ωB97M(2)//PBE0-D3(BJ) gives the gas-phase reaction Al(C2H5)2I → Al(C2H5)(CH2)I + CH3 (remark: not checked against measurements) a reaction enthalpy at 298 K of 351.5 kJ/mol.

r2SCAN + T-matrix and Boltzmann transport gives the point defect As(Zn) in rhombohedral ZnInGaO4 (R3m) (ordered model, charge +1, no free-carrier scattering, 1e20 defects/cm³) (remark: this method missed its lab check on dopants that give free carriers; the defect's scattering is probably a little low; the real, disordered material conducts heat much less well) a lattice thermal conductivity at 300 K (perpendicular to c) of 19.0 W/(m K) and a lattice thermal conductivity at 300 K (along c) of 14.6 W/(m K).

GGA-PBEsol predicts that tetragonal Ta2Be (I4/mcm) (remark: not checked against measurements) has a ballistic conductance per area (across the (001) plane) of 0.870 ×10¹⁵ S/m², a ballistic conductance per area (across the (100) plane) of 0.574 ×10¹⁵ S/m², a ballistic conductance per area (across the (110) plane) of 0.604 ×10¹⁵ S/m², a ballistic conductance per area (across the (101) plane) of 0.794 ×10¹⁵ S/m², a ballistic conductance per area (across the (111) plane) of 0.759 ×10¹⁵ S/m² and a ballistic conductance per area (mean over all planes) of 0.708 ×10¹⁵ S/m².

HSE06-D3(BJ)//r2SCAN+rVV10 predicts that the reaction O-H* + Ru(acac)2(CO)2 → O-Ru(acac)(CO)2* + Hacac (Ru(acac)2(CO)2 = bis(acetylacetonato)dicarbonylruthenium) at a full inhibitor layer of acetic acid (bound by AcOH + OH* → C2H3O2* + H2O; 3.4 per nm²), less one molecule per cell, on amorphous SiO2 surface with an OH density of 4.1 nm⁻² (1.45 nm² cell) (remark: not checked against measurements; one patch of a glass that a learned potential made; the slab has a lower form) has a transition-state energy (relative to the separated reactants) of 0.30 eV, an activation barrier (from the adsorbed state) of 1.37 eV, a shift of the transition-state energy by the inhibitor (inhibited less uninhibited surface, each at its best site) of 0.70 eV, a reaction energy (from the separated reactants to the adsorbed products) of -0.36 eV and a reaction energy (from the separated reactants to the separated products) of 0.45 eV.

PBE0-D3(BJ)//ωB97X-D3(BJ) gives the gas-phase dissociative ionization e⁻ + InMe2(StBu) → InMe2 + StBu⁺ (rearranged) + 2 e⁻ (remark: not checked against measurements) a thermochemical threshold energy at 0 K of 9.43 eV.

r2SCAN+rVV10 predicts that the etch step *TiF2 + *F → TiF3(g) (the Ti is an adatom, and takes F from the terrace) on Ti(0001) with 0.8×10¹⁴ F/cm² on its terrace (1.19 nm² cell) (remark: not checked against measurements; r2SCAN+rVV10's magnetism here may be an artefact) has an activation barrier of 0.63 eV and a reverse barrier (from an intermediate) of 0.12 eV.

LAK on r2SCAN geometries gives an O atom (bonded to 1 Ga and 3 Zn; 2.81 Å from the defect) at an O vacancy (charge 0; the missing O was bonded to 1 Ga and 2 Zn; nearest metals Ga at 1.5 Å, Zn at 1.6 Å, Zn at 2.6 Å, Ga at 2.9 Å and Zn at 3.7 Å) in In-Ga-Zn oxide (amorphous, 1:3:6 metal atomic ratio) (remark: such values missed their lab check; a learned potential made the glass; includes a lasting rearrangement of the glass; the sign means little, as η is near 1) a quadrupole coupling C_Q of ¹⁷O of 1.84 MHz.

optB88-vdW//r2SCAN+rVV10 gives the reaction [CH2O]* + Mo(NtBu)2(NMe2)2 → NMe2* + [CH2O]Mo(NtBu)2(NMe2)* (Mo(NtBu)2(NMe2)2 = bis(tert-butylimido)bis(dimethylamido)molybdenum) at a full inhibitor layer of trimethoxy(propyl)silane (bound by Si(nPr)(OMe)3 → SiC5H13O2* + CH2O* + ½ H2; 2.0 per nm²), less one molecule per cell, on bare W(110) surface (1.48 nm² cell) (remark: not checked against measurements; the reference layer relaxed to a lower form) a reaction energy (from the separated reactants to the adsorbed products) of -1.84 eV.